{"formula": "tetragonal CsKTl2Se4", "sg": "I422, No. 97", "xc": "DFT-HSE06", "shear modulus (VRH average) [GPa]": 9.53, "VRH-averaged elastic modulus E [GPa]": 24.26, "mixing energy relative to KTlSe2 and CsTlSe2 in the I4/mcm structure [meV/atom]": 10.57, "VRH Poisson's ratio": 0.274, "longitudinal wave velocity of the polycrystalline aggregate [km s⁻¹]": 2.327, "polycrystalline transverse sound velocity [km s⁻¹]": 1.299}
{"formula": "LuCuSrSe3", "sg": "Cmcm", "xc": "DFT-r2SCAN", "shear modulus (VRH average) [GPa]": 19.39, "VRH-averaged elastic modulus E [GPa]": 51.95, "VRH Poisson's ratio": 0.340, "longitudinal wave velocity of the polycrystalline aggregate [km s⁻¹]": 3.493, "polycrystalline transverse sound velocity [km s⁻¹]": 1.720, "Θ_D (elastic) [K]": 199.9}
{"formula": "orthorhombic K3NbO2S2", "sg": "Fmm2, No. 42", "xc": "DFT-HSE06", "shear modulus (VRH average) [GPa]": 8.83, "VRH-averaged elastic modulus E [GPa]": 22.39, "VRH Poisson's ratio": 0.268, "longitudinal wave velocity of the polycrystalline aggregate [km s⁻¹]": 3.484, "polycrystalline transverse sound velocity [km s⁻¹]": 1.963, "Θ_D (elastic) [K]": 214.8}
{"formula": "LiMgRh8Zn2Ga4", "sg": "I4/mmm", "xc": "PET-OMAD-S (machine-learned potential)", "shear modulus (VRH average) [GPa]": 85.18, "VRH-averaged elastic modulus E [GPa]": 219.6, "frequency of the highest optical mode at Γ in the computed cell [cm^-1]": 432.2, "mixing energy relative to MgRh4ZnGa2 and LiRh4ZnGa2 in the P4/mmm structure [meV/atom]": -1.601, "VRH Poisson's ratio": 0.289, "longitudinal wave velocity of the polycrystalline aggregate [km s⁻¹]": 5.375}